{"compound": "P21/c Hf0.5Zr0.5O2 with 12.5% of the cations replaced by La, charge-balanced by O vacancies at 3.12% site concentration", "system": "Hf14Zr14La4O62 SQS supercell, one configuration, matched to the polar phase's (001) plane at 0% biaxial strain, own lowest-energy orientation", "method": "r2SCAN", "remark": "not checked against measurements", "energy relative to the polar orthorhombic Pca2_1 film [meV per formula unit]": -6.7}
{"compound": "tetragonal (P42/nmc) ZrO2 with Be on 3.12% of the cation sites and compensating vacancies on 1.56% of the O sites", "system": "clamped to the polar phase's (111) plane at +2% biaxial strain, in its own lowest orientation, one quasi-random Zr31BeO63 cell", "method": "PBEsol", "remark": "the same calculation in r2SCAN+rVV10 missed its lab check; the tetragonal cell is distorted, and is tetragonal only on average", "energy relative to the polar orthorhombic Pca2_1 film [meV per formula unit]": -16.7}
{"compound": "tetragonal (P42/nmc) HfO2 with Gd on 6.25% of the cation sites and compensating vacancies on 1.56% of the O sites", "system": "clamped to the polar phase's (001) plane at 0% biaxial strain, in its own lowest orientation, one quasi-random Hf30Gd2O63 cell", "method": "r²SCAN+rVV10", "remark": "this method missed its lab check; the tetragonal cell is distorted, and is tetragonal only on average", "energy relative to the polar orthorhombic Pca2_1 film [meV per formula unit]": 40.0}
{"compound": "P21/c ZrO2 with 6.25% of the cations replaced by Sr, charge-balanced by O vacancies at 3.12% site concentration", "system": "Zr30Sr2O62 SQS supercell, one configuration, matched to the polar phase's (001) plane at +2% biaxial strain, own lowest-energy orientation", "method": "r²SCAN+rVV10", "remark": "not checked against measurements; the monoclinic phase is strongly distorted", "energy relative to the polar orthorhombic Pca2_1 film [meV per formula unit]": -28.1}
{"compound": "t-phase Hf0.5Zr0.5O2 (P42/nmc) with 6.25% Sr (cation-site basis) and 3.12% compensating O vacancies (O-site basis)", "system": "Hf15Zr15Sr2O62 SQS supercell, one configuration, matched to the polar phase's (111) plane at 0% biaxial strain, own lowest-energy orientation", "method": "LDA", "remark": "the same calculation in r2SCAN+rVV10 missed its lab check; the tetragonal cell is distorted, and is tetragonal only on average", "energy relative to the polar orthorhombic Pca2_1 film [meV per formula unit]": -26.9}
{"compound": "antipolar Pbca phase of ZrO2 with Sc substituted on 12.5% of the cation sites and 3.12% of the O sites vacant for charge compensation", "system": "Zr28Sc4O62 SQS supercell, one configuration, matched to the polar phase's (001) plane at -2% biaxial strain, own lowest-energy orientation", "method": "r²SCAN+rVV10", "remark": "not checked against measurements; the polar phase is strongly distorted", "energy relative to the polar orthorhombic Pca2_1 film [meV per formula unit]": -33.8}
{"compound": "HfO2, tetragonal, S.G. P42/nmc, 12.5% of cation sites occupied by Ti", "system": "Hf28Ti4O64 SQS supercell, one configuration, matched to the polar phase's (111) plane at 0% biaxial strain, own lowest-energy orientation", "method": "r2SCAN", "remark": "the same calculation in r2SCAN+rVV10 missed its lab check; the tetragonal cell is distorted, and is tetragonal only on average", "energy relative to the polar orthorhombic Pca2_1 film [meV per formula unit]": 25.7}
{"compound": "monoclinic (P21/c) HfO2 with Sn on 6.25% of the cation sites", "system": "clamped to the polar phase's (001) plane at +2% biaxial strain, in its own lowest orientation, one quasi-random Hf30Sn2O64 cell", "method": "r2SCAN", "remark": "not checked against measurements", "energy relative to the polar orthorhombic Pca2_1 film [meV per formula unit]": -87.1}
{"compound": "antipolar Pbca phase of Hf0.5Zr0.5O2 with Ba substituted on 3.12% of the cation sites and 1.56% of the O sites vacant for charge compensation", "system": "Zr16Hf15BaO63 SQS supercell, one configuration, matched to the polar phase's (001) plane at -3% biaxial strain, own lowest-energy orientation", "method": "LDA", "remark": "not checked against measurements", "energy relative to the polar orthorhombic Pca2_1 film [meV per formula unit]": -87.3}
{"compound": "antipolar Pbca phase of Hf0.5Zr0.5O2 with Mg substituted on 6.25% of the cation sites and 3.12% of the O sites vacant for charge compensation", "system": "Hf15Zr15Mg2O62 SQS supercell, one configuration, matched to the polar phase's (001) plane at 0% biaxial strain, own lowest-energy orientation", "method": "r2SCAN", "remark": "not checked against measurements", "energy relative to the polar orthorhombic Pca2_1 film [meV per formula unit]": -7.5}
{"compound": "antipolar Pbca phase of ZrO2 with In substituted on 6.25% of the cation sites and 1.56% of the O sites vacant for charge compensation", "system": "Zr30In2O63 SQS supercell, one configuration, matched to the polar phase's (111) plane at +2% biaxial strain, own lowest-energy orientation", "method": "PBEsol", "remark": "not checked against measurements", "energy relative to the polar orthorhombic Pca2_1 film [meV per formula unit]": -0.2}
{"compound": "polar orthorhombic (Pca21) ZrO2 with Gd on 12.5% of the cation sites and compensating vacancies on 3.12% of the O sites", "system": "clamped to the polar phase's (001) plane at 0% biaxial strain, in its own lowest orientation, one quasi-random Zr28Gd4O62 cell", "method": "PBEsol", "remark": "not checked against measurements; a more distorted form of the stress-free polar phase is lower", "energy relative to the polar orthorhombic Pca2_1 film [meV per formula unit]": 0.0}
{"compound": "cerium-doped Hf0.5Zr0.5O2 in the polar Pca2_1 phase, Ce on 12.5% of cation sites", "system": "Hf14Zr14Ce4O64 SQS supercell, one configuration, matched to the polar phase's (111) plane at +2% biaxial strain, own lowest-energy orientation", "method": "HSE06 on r²SCAN+rVV10 geometries", "remark": "not checked against measurements", "energy relative to the polar orthorhombic Pca2_1 film [meV per formula unit]": 0.0}
{"compound": "lanthanum- and tantalum-codoped HfO2, space group Pbcn (No. 60), cation-site fractions 6.25% La and 6.25% Ta", "system": "Hf28La2Ta2O64 SQS supercell, one configuration, matched to the polar phase's (001) plane at -2% biaxial strain, own lowest-energy orientation", "method": "r2SCAN", "remark": "not checked against measurements", "energy relative to the polar orthorhombic Pca2_1 film [meV per formula unit]": -26.3}
{"compound": "Zn-substituted polar orthorhombic ZrO2 with Zn on 3.12% of cation sites and 1.56% of the O sites vacant to compensate it", "system": "Zr31ZnO63 SQS supercell, one configuration, matched to the polar phase's (001) plane at -2% biaxial strain, own lowest-energy orientation", "method": "PBEsol", "remark": "not checked against measurements", "energy relative to the polar orthorhombic Pca2_1 film [meV per formula unit]": -22.8}
{"compound": "antipolar Pbca phase of HfO2 with La substituted on 6.25% of the cation sites and 1.56% of the O sites vacant for charge compensation", "system": "Hf30La2O63 SQS supercell, one configuration, matched to the polar phase's (111) plane at -2% biaxial strain, own lowest-energy orientation", "method": "PBEsol", "remark": "not checked against measurements", "energy relative to the polar orthorhombic Pca2_1 film [meV per formula unit]": -6.1}
{"compound": "tetragonal (P42/nmc) HfO2 with Sr on 6.25% of the cation sites and compensating vacancies on 3.12% of the O sites", "system": "clamped to the polar phase's (111) plane at -2% biaxial strain, in its own lowest orientation, one quasi-random Hf30Sr2O62 cell", "method": "HSE06 on r²SCAN+rVV10 geometries", "remark": "the same calculation in r2SCAN+rVV10 missed its lab check; the tetragonal cell is distorted, and is tetragonal only on average", "energy relative to the polar orthorhombic Pca2_1 film [meV per formula unit]": -43.3}
{"compound": "P21/c ZrO2 with 12.5% of the cations replaced by Ga, charge-balanced by O vacancies at 3.12% site concentration", "system": "Zr28Ga4O62 SQS supercell, one configuration, matched to the polar phase's (111) plane at 0% biaxial strain, own lowest-energy orientation", "method": "HSE06 on r²SCAN+rVV10 geometries", "remark": "not checked against measurements; the polar phase is strongly distorted; the monoclinic phase is strongly distorted", "energy relative to the polar orthorhombic Pca2_1 film [meV per formula unit]": 3.7}
{"compound": "P21/c HfO2 with 6.25% of the cations replaced by Sc, charge-balanced by O vacancies at 1.56% site concentration", "system": "Hf30Sc2O63 SQS supercell, one configuration, matched to the polar phase's (111) plane at +1% biaxial strain, own lowest-energy orientation", "method": "LDA", "remark": "not checked against measurements", "energy relative to the polar orthorhombic Pca2_1 film [meV per formula unit]": 24.9}
{"compound": "monoclinic (P21/c) Hf0.5Zr0.5O2 with uncompensated vacancies on 1.56% of the O sites", "system": "clamped to the polar phase's (001) plane at 0% biaxial strain, in its own lowest orientation, one quasi-random Hf16Zr16O63 cell", "method": "r²SCAN+rVV10", "remark": "not checked against measurements", "energy relative to the polar orthorhombic Pca2_1 film [meV per formula unit]": -28.9}
{"compound": "antipolar Pbca phase of HfO2 with Y substituted on 6.25% of the cation sites and 1.56% of the O sites vacant for charge compensation", "system": "Hf30Y2O63 SQS supercell, one configuration, matched to the polar phase's (111) plane at -3% biaxial strain, own lowest-energy orientation", "method": "r²SCAN+rVV10", "remark": "not checked against measurements", "energy relative to the polar orthorhombic Pca2_1 film [meV per formula unit]": -17.2}
{"compound": "Y,Nb co-doped antipolar orthorhombic Pbca HfO2 with 6.25% Y and 6.25% Nb on the cation sites", "system": "Hf28Y2Nb2O64 SQS supercell, one configuration, matched to the polar phase's (001) plane at -2% biaxial strain, own lowest-energy orientation", "method": "LDA", "remark": "not checked against measurements", "energy relative to the polar orthorhombic Pca2_1 film [meV per formula unit]": -47.5}
{"compound": "P21/c Hf0.5Zr0.5O2 with 3.12% of the cations replaced by Sr, charge-balanced by O vacancies at 1.56% site concentration", "system": "Zr16Hf15SrO63 SQS supercell, one configuration, matched to the polar phase's (111) plane at +3% biaxial strain, own lowest-energy orientation", "method": "PBEsol", "remark": "not checked against measurements", "energy relative to the polar orthorhombic Pca2_1 film [meV per formula unit]": -46.5}
{"compound": "monoclinic (P21/c) ZrO2 with La on 6.25% of the cation sites and Ta on 6.25% of the cation sites", "system": "clamped to the polar phase's (001) plane at -2% biaxial strain, in its own lowest orientation, one quasi-random Zr28La2Ta2O64 cell", "method": "r2SCAN", "remark": "not checked against measurements", "energy relative to the polar orthorhombic Pca2_1 film [meV per formula unit]": -23.2}
{"compound": "antipolar Pbca phase of ZrO2 with Er substituted on 6.25% of the cation sites and 1.56% of the O sites vacant for charge compensation", "system": "Zr30Er2O63 SQS supercell, one configuration, matched to the polar phase's (001) plane at -2% biaxial strain, own lowest-energy orientation", "method": "PBEsol", "remark": "not checked against measurements", "energy relative to the polar orthorhombic Pca2_1 film [meV per formula unit]": -36.3}
{"compound": "monoclinic (P21/c) HfO2 with N on 3.12% of the anion sites and compensating vacancies on 1.56% of the O sites", "system": "clamped to the polar phase's (111) plane at +2% biaxial strain, in its own lowest orientation, Hf32O61N2 cell", "method": "PBEsol", "remark": "not checked against measurements", "energy relative to the polar orthorhombic Pca2_1 film [meV per formula unit]": -23.4}
{"compound": "Ba-substituted polar orthorhombic HfO2 with Ba on 6.25% of cation sites and 3.12% of the O sites vacant to compensate it", "system": "Hf30Ba2O62 SQS supercell, one configuration, matched to the polar phase's (111) plane at +2% biaxial strain, own lowest-energy orientation", "method": "HSE06 on r²SCAN+rVV10 geometries", "remark": "not checked against measurements", "energy relative to the polar orthorhombic Pca2_1 film [meV per formula unit]": 0.0}
{"compound": "tetragonal ZrO2 (P42/nmc)", "system": "epitaxially strained to the (101) plane of the polar phase at 0% biaxial strain, in its own lowest-energy orientation", "method": "HSE06 on r²SCAN+rVV10 geometries", "remark": "the same calculation in r2SCAN+rVV10 missed its lab check", "energy relative to the polar orthorhombic Pca2_1 film [meV per formula unit]": 32.4}
{"compound": "monoclinic (P21/c) ZrO2 with Ba on 6.25% of the cation sites and compensating vacancies on 3.12% of the O sites", "system": "clamped to the polar phase's (111) plane at -2% biaxial strain, in its own lowest orientation, one quasi-random Zr30Ba2O62 cell", "method": "r²SCAN+rVV10", "remark": "not checked against measurements", "energy relative to the polar orthorhombic Pca2_1 film [meV per formula unit]": 37.7}
{"compound": "nitrogen-substituted Hf0.5Zr0.5O2 in the antipolar orthorhombic Pbca structure (3.12% of anion sites substituted, compensating vacancies on 1.56% of oxygen sites)", "system": "Hf16Zr16O61N2 SQS supercell, one configuration, matched to the polar phase's (111) plane at -2% biaxial strain, own lowest-energy orientation", "method": "r²SCAN+rVV10", "remark": "not checked against measurements", "energy relative to the polar orthorhombic Pca2_1 film [meV per formula unit]": -15.1}
{"compound": "Hf0.5Zr0.5O2, o-phase, Pbca, antipolar", "system": "Hf16Zr16O64 SQS supercell, one configuration, matched to the polar phase's (101) plane at 0% biaxial strain, own lowest-energy orientation", "method": "HSE06 on r²SCAN+rVV10 geometries", "remark": "not checked against measurements", "energy relative to the polar orthorhombic Pca2_1 film [meV per formula unit]": -10.4}
{"compound": "antipolar Pbca phase of HfO2 with Nd substituted on 6.25% of the cation sites and 1.56% of the O sites vacant for charge compensation", "system": "Hf30Nd2O63 SQS supercell, one configuration, matched to the polar phase's (111) plane at 0% biaxial strain, own lowest-energy orientation", "method": "LDA", "remark": "not checked against measurements", "energy relative to the polar orthorhombic Pca2_1 film [meV per formula unit]": -12.1}